Ga2GeSe [I-42d] by SevenNet-0 (machine-learned potential) -> GH 11.77 GPa, Young's modulus (Voigt–Reuss–Hill average) 31.95 GPa, elastic stiffness constant C11 50.91 GPa, elastic stiffness constant C12 33.82 GPa, elastic stiffness constant C13 29.90 GPa, elastic stiffness constant C33 46.69 GPa
CaZrO3 [Cmcm] by rigid-ion Morse (force field) -> GH 70.64 GPa, Young's modulus (Voigt–Reuss–Hill average) 184.3 GPa, Voigt-Reuss-Hill Poisson ratio ν_VRH 0.305, longitudinal wave velocity of the polycrystalline aggregate 7.326 km s⁻¹, polycrystalline transverse sound velocity 3.882 km s⁻¹, Debye temperature from elastic wave velocities 553.6 K [experimental value: CaZrO3 (Pnma): Young's modulus 180 GPa (ceramic)]
IrRu3O8 (iridium ruthenium oxide) [Immm, no. 71] by MACE-MPA-0 (machine-learned potential) -> GH 78.57 GPa, Young's modulus (Voigt–Reuss–Hill average) 212.6 GPa, ω_max(Γ) of the simulation cell 604.3 cm⁻¹, alloy formation enthalpy from the P42/mnm parent compounds RuO2 and IrO2 -4.811 meV per atom, Voigt-Reuss-Hill Poisson ratio ν_VRH 0.353, longitudinal wave velocity of the polycrystalline aggregate 6.636 km s⁻¹
Ba2SbSnP [P2_1/m, no. 11] by PET-OMat-S (machine-learned potential) (remark: doubtful: it relaxed to a cell whose proportions differ from the given one's by over 8%) -> GH 7.85 GPa, Young's modulus (Voigt–Reuss–Hill average) 21.31 GPa, Voigt-Reuss-Hill Poisson ratio ν_VRH 0.357, longitudinal wave velocity of the polycrystalline aggregate 2.747 km s⁻¹, polycrystalline transverse sound velocity 1.295 km s⁻¹, Debye temperature from elastic wave velocities 128.2 K
AgSnSiAs3 [P1, no. 1] by r²SCAN -> GH 27.77 GPa, Young's modulus (Voigt–Reuss–Hill average) 72.68 GPa, ω_max(Γ) of the simulation cell 405.4 cm⁻¹, alloy formation enthalpy from the Cc parent compounds AgSn2As3 and AgSi2As3 0.523 meV per atom, Voigt-Reuss-Hill Poisson ratio ν_VRH 0.309, longitudinal wave velocity of the polycrystalline aggregate 4.337 km s⁻¹
Fe8GaSn5Ge2 (iron gallium tin germanide) [I4/mmm, no. 139] by MACE-MPA-0 (machine-learned potential) -> GH 17.84 GPa, Young's modulus (Voigt–Reuss–Hill average) 48.97 GPa, ω_max(Γ) of the simulation cell 194.2 cm⁻¹, alloy formation enthalpy from the P4/mmm parent compounds Fe4Ga3Ge and Fe4Sn3Ge 7.368 meV per atom, Voigt-Reuss-Hill Poisson ratio ν_VRH 0.372, longitudinal wave velocity of the polycrystalline aggregate 3.154 km s⁻¹
ScCl2Br [C2/m] by rev-vdW-DF2 -> GH 8.90 GPa, Young's modulus (Voigt–Reuss–Hill average) 22.79 GPa, Voigt-Reuss-Hill Poisson ratio ν_VRH 0.280
K2YScTe8 (potassium yttrium scandium telluride) [P422, no. 89] by GGA-PBEsol -> GH 17.46 GPa, Young's modulus (Voigt–Reuss–Hill average) 44.04 GPa, ω_max(Γ) of the simulation cell 197.2 cm⁻¹, alloy formation enthalpy from the P4/nbm parent compounds KScTe4 and KYTe4 0.529 meV per atom, Voigt-Reuss-Hill Poisson ratio ν_VRH 0.261, longitudinal wave velocity of the polycrystalline aggregate 3.187 km s⁻¹
InGa3Al2N4P2 [C2, no. 5] by SevenNet-l3i5 (machine-learned potential) -> GH 43.77 GPa, Young's modulus (Voigt–Reuss–Hill average) 115.8 GPa, ω_max(Γ) of the simulation cell 561.0 cm⁻¹, alloy formation enthalpy from the Imm2 parent compounds Ga2AlN2P and In2AlN2P 7.770 meV per atom, Voigt-Reuss-Hill Poisson ratio ν_VRH 0.323, empirical-model Hv 6.609 GPa
Cd3HgSe2Te2 [Amm2, no. 38] by PET-OMat-S+D3(BJ) (machine-learned potential) -> GH 12.19 GPa, Young's modulus (Voigt–Reuss–Hill average) 33.41 GPa, Voigt-Reuss-Hill Poisson ratio ν_VRH 0.370
ZrSn3S8 (zirconium tin sulfide) [P3m1, no. 156] by PET-MAD-S 1.6+D3(BJ) (machine-learned potential) -> GH 21.68 GPa, Young's modulus (Voigt–Reuss–Hill average) 54.65 GPa, elastic stiffness constant C11 131.3 GPa, elastic stiffness constant C12 39.62 GPa, elastic stiffness constant C13 12.02 GPa, elastic stiffness constant C33 34.02 GPa
TiV3 [P4/nmm] by SevenNet-l3i5 (machine-learned potential) -> GH 24.88 GPa, Young's modulus (Voigt–Reuss–Hill average) 70.76 GPa, elastic stiffness constant C11 210.6 GPa, elastic stiffness constant C12 119.0 GPa, elastic stiffness constant C13 119.8 GPa, elastic stiffness constant C33 229.1 GPa
Fe-Ni-Pt compound FeNi2Pt4 [Immm, no. 71] by EAM (force field) -> GH 59.33 GPa, Young's modulus (Voigt–Reuss–Hill average) 163.6 GPa, ω_max(Γ) of the simulation cell 228.6 cm⁻¹, alloy formation enthalpy from the Immm parent compounds FeNi6 and FePt6 -124.9 meV per atom, Voigt-Reuss-Hill Poisson ratio ν_VRH 0.379, longitudinal wave velocity of the polycrystalline aggregate 4.194 km s⁻¹
Cu2Hg4Al2Te3Se5 [Pm, no. 6] by PET-OMat-S (machine-learned potential) -> GH 17.46 GPa, Young's modulus (Voigt–Reuss–Hill average) 46.42 GPa, ω_max(Γ) of the simulation cell 318.3 cm⁻¹, alloy formation enthalpy from the Pmn21 parent compounds CuHg2AlTe4 and CuHg2AlSe4 17.89 meV per atom, Voigt-Reuss-Hill Poisson ratio ν_VRH 0.330, longitudinal wave velocity of the polycrystalline aggregate 3.263 km s⁻¹
BeHg2S3 (beryllium mercury sulfide) [Cmc2_1, no. 36] by GGA-PBEsol -> GH 25.62 GPa, Young's modulus (Voigt–Reuss–Hill average) 68.57 GPa, ω_max(Γ) of the simulation cell 532.6 cm⁻¹, Voigt-Reuss-Hill Poisson ratio ν_VRH 0.338, longitudinal wave velocity of the polycrystalline aggregate 3.944 km s⁻¹, polycrystalline transverse sound velocity 1.949 km s⁻¹
MgTe [Fm-3m] by HSE12 -> GH 34.08 GPa, Young's modulus (Voigt–Reuss–Hill average) 83.72 GPa, elastic stiffness constant C11 97.99 GPa, elastic stiffness constant C12 28.00 GPa, elastic stiffness constant C44 33.49 GPa, Voigt-Reuss-Hill Poisson ratio ν_VRH 0.228
Ga8SeS7 [Cm, no. 8] by PET-OMat-S+D3(BJ) (machine-learned potential) -> GH 23.23 GPa, Young's modulus (Voigt–Reuss–Hill average) 57.34 GPa, ω_max(Γ) of the simulation cell 355.6 cm⁻¹, alloy formation enthalpy from the P63/mmc parent compounds GaSe and GaS 3.544 meV per atom, Voigt-Reuss-Hill Poisson ratio ν_VRH 0.234
Tl2HgSiTe4 [I-42m, no. 121] by GGA-PBEsol -> GH 11.31 GPa, Young's modulus (Voigt–Reuss–Hill average) 29.76 GPa, elastic stiffness constant C11 36.59 GPa, elastic stiffness constant C12 21.68 GPa, elastic stiffness constant C13 18.02 GPa
CsRb3Br4F4 [Amm2, no. 38] by r²SCAN -> GH 8.18 GPa, Young's modulus (Voigt–Reuss–Hill average) 21.80 GPa, alloy formation enthalpy from the I4/mmm parent compounds RbBrF and CsBrF 6.530 meV per atom, Voigt-Reuss-Hill Poisson ratio ν_VRH 0.332, longitudinal wave velocity of the polycrystalline aggregate 2.892 km s⁻¹, polycrystalline transverse sound velocity 1.449 km s⁻¹
Rh-Co-Ru-Ti compound Rh3CoRu3Ti [Pmm2, no. 25] by PET-OMat-S (machine-learned potential) -> GH 110.2 GPa, Young's modulus (Voigt–Reuss–Hill average) 285.1 GPa, ω_max(Γ) of the simulation cell 241.0 cm⁻¹, alloy formation enthalpy from the Pmm2 parent compounds Rh3Co4Ti and Rh3Ru4Ti 31.06 meV per atom, Voigt-Reuss-Hill Poisson ratio ν_VRH 0.293, longitudinal wave velocity of the polycrystalline aggregate 5.883 km s⁻¹
Sn2GeSSe5 [Cm, no. 8] by PET-MAD-S 1.6+D3(BJ) (machine-learned potential) -> GH 17.00 GPa, Young's modulus (Voigt–Reuss–Hill average) 44.31 GPa, ω_max(Γ) of the simulation cell 306.5 cm⁻¹, alloy formation enthalpy from the P31m parent compounds Sn3SSe5 and Ge3SSe5 16.62 meV per atom, Voigt-Reuss-Hill Poisson ratio ν_VRH 0.304
Pb6Se5 [C2/m] by MACE-MPA-0 (machine-learned potential) -> GH 12.58 GPa, Young's modulus (Voigt–Reuss–Hill average) 32.77 GPa, Voigt-Reuss-Hill Poisson ratio ν_VRH 0.302, longitudinal wave velocity of the polycrystalline aggregate 2.356 km s⁻¹, polycrystalline transverse sound velocity 1.254 km s⁻¹, Debye temperature from elastic wave velocities 132.9 K
Ti-Ag-Zn compound Ti4AgZn [P4/mmm, no. 123] by SevenNet-l3i5 (machine-learned potential) -> GH 21.65 GPa, Young's modulus (Voigt–Reuss–Hill average) 61.06 GPa, elastic stiffness constant C11 139.5 GPa, elastic stiffness constant C12 100.7 GPa, elastic stiffness constant C13 112.8 GPa, elastic stiffness constant C33 111.4 GPa
Cu-Pt-Ni-Al compound CuPt2NiAl4 [Pmmm, no. 47] by MACE-MPA-0 (machine-learned potential) (remark: doubtful: it relaxed to a cell whose proportions differ from the given one's by over 8%) -> GH 49.12 GPa, Young's modulus (Voigt–Reuss–Hill average) 134.6 GPa, ω_max(Γ) of the simulation cell 353.4 cm⁻¹, alloy formation enthalpy from the P4/mmm parent compounds Pt3NiAl4 and Cu3NiAl4 -10.08 meV per atom, Voigt-Reuss-Hill Poisson ratio ν_VRH 0.370, longitudinal wave velocity of the polycrystalline aggregate 5.017 km s⁻¹